{"compound": "BaEu4Y", "space_group": "P4/mmm", "system": "keeping the BaEu4Ca lattice", "method": "DFT (r2SCAN)", "lowest ω_opt(Γ) (< 0 if imaginary) [1/cm]": 28.65}
{"compound": "SrHfIr2Al", "space_group": "I-4m2", "method": "PET-MAD-S 1.6 (machine-learned potential)", "remark": "without LO-TO splitting", "highest phonon wavenumber at q = 0 (without LO–TO splitting) [1/cm]": 294}
{"compound": "Ti2PtNiGe2", "space_group": "P-4m2", "method": "hybrid DFT (HSE06)", "theoretical minimum direct band gap [eV]": 1.006}
{"compound": "BaTeWO6", "space_group": "P3", "method": "hybrid DFT (HSE06)", "theoretical band gap [eV]": 4.22}
{"compound": "HfRuVSi2", "space_group": "I-4m2", "method": "hybrid DFT (HSE06)", "remark": "doubtful", "lowest ω_opt(Γ) (< 0 if imaginary) [1/cm]": 116.7}
{"compound": "TiAu4", "space_group": "I4/m", "system": "+2.4% biaxial strain in the (110) plane", "method": "DFT (LDA)", "remark": "doubtful: the average over energy may be far from the value at the Fermi level itself, and can even change the other way", "D(E) averaged from about 0.2 eV below to about 0.2 eV above EF [states/eV per atom]": 0.716}
{"compound": "ZnNiP", "space_group": "P4/nmm", "method": "DFT (LDA)", "formation energy from the elements [eV per atom]": -0.36}
{"compound": "ordered SnS1.5Te0.5", "space_group": "P-3m1", "method": "r2SCAN+D3(BJ)", "lowest ω_opt(Γ) (< 0 if imaginary) [1/cm]": 64.67}
{"compound": "BaPt2Au3", "space_group": "Cmmm", "method": "DFT (PBEsol)", "bulk modulus K [GPa]": 132}
{"compound": "BaSrCa2P2O", "space_group": "I4mm", "method": "HISS", "average volume per atom [Å^3/atom]": 24.5}
{"compound": "LaBi2O4Br", "space_group": "P4/mmm", "system": "under uniaxial strain of +1.6% in the [100] direction, other dimensions fixed", "method": "DD-r2SCANH", "theoretical band gap [eV]": 2.53}
{"compound": "Ba3Zr2SnO9", "space_group": "P-3m1", "method": "hybrid DFT (HSE06)", "theoretical minimum direct band gap [eV]": 5.707}
{"compound": "Zr2CuP", "space_group": "Amm2", "method": "AM05", "D(E) averaged from about 0.2 eV below to about 0.2 eV above EF [states/eV per atom]": 0.609, "mean Fermi speed [10⁵ m/s]": 3.702, "ħω_p (directional average) [eV]": 3.755, "direction-averaged ρλ [10⁻¹⁶ Ω m²]": 13.90}
{"compound": "ordered Sc0.5Al0.5N", "space_group": "P4/mmm", "method": "DFT (PBEsol)", "lowest ω_opt(Γ) (< 0 if imaginary) [1/cm]": 183.3}
{"compound": "SiGe", "space_group": "P-3m1", "system": "-1.5% biaxial strain in the (0001) plane", "method": "DFT (r2SCAN)", "strain energy [meV atom⁻¹]": 6.926, "average in-plane stress (σxx + σyy)/2 (tensile > 0) [GPa]": -3.445}
{"compound": "InBiO4", "space_group": "Cmmm", "system": "-0.75% biaxial strain in the (001) plane", "method": "DFT (r2SCAN)", "largest O–ligand distance in the first coordination shell [Å]": 2.164, "out-of-plane strain ε⊥ for the (001) orientation [%]": 0.585}
{"compound": "CsBrCl", "space_group": "C2/m", "method": "PET-MAD-S 1.6 (machine-learned potential)", "average volume per atom [Å^3/atom]": 41.7}
{"compound": "ZrTaWMo", "space_group": "Pm", "method": "EAM (force field)", "remark": "without LO-TO splitting", "highest phonon wavenumber at q = 0 (without LO–TO splitting) [1/cm]": 241}
{"compound": "Cd2HgMgSe4", "space_group": "Pmm2", "method": "DFT (r2SCAN)", "average volume per atom [Å^3/atom]": 28.3}
{"compound": "MgZn5Se6", "space_group": "P3m1", "method": "hybrid DFT (HSE06)", "theoretical band gap [eV]": 2.51}
{"compound": "BaPb2I6", "space_group": "R-3m", "method": "r2SCAN+rVV10", "lowest ω_opt(Γ) (< 0 if imaginary) [1/cm]": 13.40}
{"compound": "Cu2AgVTe4", "space_group": "P-42m", "method": "DFT (LDA)", "effective mass of electrons [m_0]": 1.71}
{"compound": "Ag5Sn", "space_group": "R32", "system": "+3.6% (10-10) biaxial strain", "method": "DFT (r2SCAN)", "D(E) averaged from about 0.2 eV below to about 0.2 eV above EF [states/eV per atom]": 0.249, "strain energy [meV atom⁻¹]": 17.17, "average in-plane stress (σxx + σyy)/2 (tensile > 0) [GPa]": 4.083}
{"compound": "In2AsN", "space_group": "P4/mmm", "method": "DFT (r2SCAN)", "D(E) averaged from about 0.2 eV below to about 0.2 eV above EF [states/eV per atom]": 0.432, "mean Fermi speed [10⁵ m/s]": 5.057}